TaCa₂N₃ (space group C2/m, monoclinic) was studied in r²SCAN, where its mean bond length between the Ca site and its 6 nearest neighbours equals 2.456 Å.
Within r²SCAN, V₂CaSe₄ (space group C2/m, monoclinic) is found to have a mean bond length between the Ca site and its 6 nearest neighbours of 2.936 Å.
Within r²SCAN, ordered Ca₀.₂Sr₀.₈O (space group C2/m, monoclinic) is found to have a mean bond length between the Ca site and its 6 nearest neighbours of 2.485 Å.
CaV2O6 (space group C2/m) was studied in GGA-PBEsol, where its mean bond length between the Ca site and its 6 nearest neighbours equals 2.324 Å.